Computed values

triclinic MoScMg2O6 (P1) | r2SCAN+U shifted to the HSE06 gap | zero-frequency electronic refractive index 2.14 | optical dielectric constant 4.60 | refractive index at a wavelength of 589 nm 2.28 | optical anisotropy Δn in the long-wavelength limit 0.064 | Δn at 589 nm 0.219 | absorption threshold for vertical transitions at α = 1 μm⁻¹ 2.02 eV
tetragonal Ca2Fr3I2Br5 (I4/mmm) | r2SCAN+rVV10 shifted to the HSE06 gap | zero-frequency electronic refractive index 1.78 | optical dielectric constant 3.17 | refractive index at a wavelength of 589 nm 1.82 | optical anisotropy Δn in the long-wavelength limit 0.012 | Δn at 589 nm 0.014 | Abbe coefficient 31
CsRbH2Cl4 (I422) | r2SCAN+rVV10 shifted to the HSE06 gap | zero-frequency electronic refractive index 1.61 | optical dielectric constant 2.60 | refractive index at a wavelength of 589 nm 1.63 | optical anisotropy Δn in the long-wavelength limit 0.091 | Δn at 589 nm 0.097 | Abbe coefficient 49
orthorhombic SrTeSe3 (Pnma) | r2SCAN+rVV10 shifted to the HSE06 gap | zero-frequency electronic refractive index 4.59 | optical dielectric constant 21.1 | refractive index at a wavelength of 589 nm 4.37 | optical anisotropy Δn in the long-wavelength limit 1.278 | Δn at 589 nm 0.725 | absorption threshold for vertical transitions at α = 1 μm⁻¹ 0.62 eV
tetragonal Pa2Ac3N5S2 (I4/mmm) | r2SCAN shifted to the HSE06 gap with spin–orbit coupling | zero-frequency electronic refractive index 2.60 | optical dielectric constant 6.75 | refractive index at a wavelength of 589 nm 2.75 | optical anisotropy Δn in the long-wavelength limit 0.042 | Δn at 589 nm 0.058 | absorption threshold for vertical transitions at α = 1 μm⁻¹ 2.87 eV
rhombohedral Rh3Tl2KF12 (R-3m) | r2SCAN shifted to the HSE06 gap | zero-frequency electronic refractive index 1.81 | optical dielectric constant 3.28 | refractive index at a wavelength of 589 nm 1.87 | optical anisotropy Δn in the long-wavelength limit 0.012 | Δn at 589 nm 0.040 | Abbe coefficient 16
monoclinic Ba6Ge2O (P21/c) | r2SCAN shifted to the HSE06 gap | zero-frequency electronic refractive index 4.08 | optical dielectric constant 16.6 | refractive index at a wavelength of 589 nm 2.90 | optical anisotropy Δn in the long-wavelength limit 0.260 | Δn at 589 nm 0.244 | absorption threshold for vertical transitions at α = 1 μm⁻¹ 0.58 eV
orthorhombic C4H4CuN4O6 (Pmna) | r2SCAN+rVV10 shifted to the HSE06 gap | zero-frequency electronic refractive index 1.73 | optical dielectric constant 3.00 | refractive index at a wavelength of 589 nm 1.77 | optical anisotropy Δn in the long-wavelength limit 0.103 | Δn at 589 nm 0.110 | Abbe coefficient 29